DFT results

Y2SnTe4 [C2/m] by r2SCAN+rVV10 -> average on-site IFC (Y) 96 N/m, average on-site IFC (Sn) 45 N/m, average on-site IFC (Te) 74 N/m